Calculated properties

Within r2SCAN, Ca2BeSi2 in Cmcm is found to have a shear modulus of 49 GPa and a Young's modulus of 116 GPa. Cr₅B₃ in #140 was studied in PBE, where its shear modulus equals 197 GPa and its Young's modulus equals 483 GPa. Within r2SCAN+rVV10, TcK₂Br₆ in #225 is found to have a shear modulus of 9 GPa and a Young's modulus of 24 GPa. CuSrSeF in #129 was studied in r2SCAN+rVV10, where its shear modulus equals 31 GPa and its Young's modulus equals 80 GPa. EuAl2Ge2 in P-3m1 was studied in r2SCAN, where its shear modulus equals 43.4 GPa and its Young's modulus equals 106 GPa. W₃Zn₂O₈ in #160 was studied in r2SCAN, where its shear modulus equals 62 GPa and its Young's modulus equals 165 GPa. Within r2SCAN, InLuLi in #194 is found to have a shear modulus of 34 GPa and a Young's modulus of 83 GPa. Within r2SCAN, tetragonal AuCsBr₃ perovskite in #139 is found to have a shear modulus of 7 GPa and a Young's modulus of 18 GPa. OsTa₃ in #123 was studied in r2SCAN, where its shear modulus equals 114 GPa and its Young's modulus equals 298 GPa. MgSc2S4 in Fd-3m was studied in r2SCAN, where its shear modulus equals 29 GPa and its Young's modulus equals 78 GPa. Al₅Ga₄Lu₃ in #123 was studied in r2SCAN, where its shear modulus equals 63 GPa and its Young's modulus equals 150 GPa. Within r2SCAN, Cr₂CeB₆ in #71 is found to have a shear modulus of 216 GPa and a Young's modulus of 503 GPa. Within PBE, Ti2Ga in P63/mmc is found to have a shear modulus of 62 GPa and a Young's modulus of 160 GPa. Al₂TaB₆ in #191 (nonmagnetic calculation) was studied in PBE, where its shear modulus equals 146 GPa and its Young's modulus equals 355 GPa. Within PBE, BaB₆ in #221 is found to have a shear modulus of 130.5 GPa and a Young's modulus of 301 GPa. As measured, it has a Young's modulus of 385.4 GPa (293 K). Within r2SCAN, 12R-AlLiK₂F₆ is found to have a shear modulus of 31 GPa and a Young's modulus of 78 GPa. NiLaSb₂ in #129 was studied in r2SCAN, where its shear modulus equals 27 GPa and its Young's modulus equals 73 GPa. Within r2SCAN, Os₃ThNdSi₃ in #129 is found to have a shear modulus of 72.1 GPa and a Young's modulus of 182 GPa. Cr₂BC in #63 was studied in r2SCAN, where its shear modulus equals 185 GPa and its Young's modulus equals 448 GPa. SrLuMgInSe5 in Cmc21 was studied in r2SCAN+rVV10, where its shear modulus equals 29 GPa and its Young's modulus equals 75 GPa. Within PBE, Pd₂MgGd in #225 is found to have a shear modulus of 18.8 GPa and a Young's modulus of 52 GPa. Within r2SCAN+rVV10, SnCuRb₃O₅ in #11 is found to have a shear modulus of 19.5 GPa and a Young's modulus of 50.4 GPa. MgSrF₄ in #36 was studied in r2SCAN+rVV10, where its shear modulus equals 37 GPa and its Young's modulus equals 95 GPa. Within r2SCAN+rVV10, VSbO₃ in #148 is found to have a shear modulus of 29 GPa and a Young's modulus of 70 GPa. MgSi(PO4)2 in C2 (no spin) was studied in r2SCAN, where its shear modulus equals 22.9 GPa and its Young's modulus equals 45.3 GPa. Within r2SCAN, Ti3TaP4 in P3m1 is found to have a shear modulus of 105 GPa and a Young's modulus of 258 GPa. SnTa₅HfSb in #25 was studied in r2SCAN, where its shear modulus equals 44 GPa and its Young's modulus equals 122 GPa. Ti5Nb2B12 in Immm was studied in r2SCAN, where its shear modulus equals 247.7 GPa and its Young's modulus equals 566 GPa. Mo₂AlCsO₈ in #147 was studied in r2SCAN, where its shear modulus equals 19.7 GPa and its Young's modulus equals 42 GPa. Within r2SCAN, Al₂TiGe in #139 is found to have a shear modulus of 82 GPa and a Young's modulus of 199 GPa. IrRh₃Gd₂ in #166 was studied in r2SCAN, where its shear modulus equals 69 GPa and its Young's modulus equals 183 GPa. trigonal Fe₃B₇O₁₃I boracite was studied in r2SCAN+U, where its shear modulus equals 88.7 GPa and its Young's modulus equals 222 GPa.